DFT results

* In2SeS in R3m, sheet, 3 layers: PBE+D3(BJ) (remark: doubtful) IP 5.96 eV
* SnGeO4 in I41md, (110) surface, t_film = 7.0 Å: HSE06@PBE IP 9.26 eV
* Y2O3 in R-3c, (0001) surface, 5.1 Å film: DFT-r2SCAN IP 3.51 eV
* HAlO2, 2D form: PBE+D4 IP 5.73 eV
* Bi2Sb2SeTe2S3, 2D form: r2SCAN+D3(BJ) (remark: doubtful) IP 5.53 eV
* TiSnO4 in I-4m2, (100) surface, t_film = 3.9 Å: AM05 IP 7.62 eV
* In2Sb2Te3Se3, 2D form: DFT (LDA) (remark: doubtful) IP 5.45 eV
* Sr2HfZrO6 in I4/m, (100) surface, t_film = 5.7 Å: DFT-HSE06 IP 6.22 eV